K3CeDy3Se8 in #166 by r²SCAN+rVV10 → distance to the next valence band 0.00 eV
C6H16N2O6 in P21 by r²SCAN+rVV10 → mean Bader charge (C) 0.82 e, mean Bader charge (H) 0.31 e, mean Bader charge (O) -1.26 e, mean Bader charge (N) -1.18 e
Au2TiAl in #123 by r2SCAN meta-GGA → resistivity times mean free path along worst axis 13.0 ×10⁻¹⁶ Ω m², spin polarisation of current -17 %
CaBi in P63/mmc by r²SCAN+rVV10 → electrons per atom (filled shells, Bi 6s) 1.8, band centre from the Fermi level (filled shells, Bi 6s) -10.33 eV, electrons per atom (filled shells, Bi 6p) 4.4, band centre from the Fermi level (filled shells, Bi 6p) -1.73 eV
KCmO2 in #166 by r2SCAN meta-GGA → electron effective mass 0.42 electron masses
LaIrAuSn2 in #129, 193Ir Mössbauer effect by r2SCAN meta-GGA → isomer shift against Ir metal (Ir) 0.10 mm/s
La(SeO3)F in #2 by r2SCAN meta-GGA → nearest neighbours (Se–O) 1.67 Å, nearest neighbours (La–F) 2.34 Å
ScCoRuSi2 in #119 by r2SCAN meta-GGA → electrons per atom (filled shells, Si 3p) 2.9, band centre from the Fermi level (filled shells, Si 3p) -3.81 eV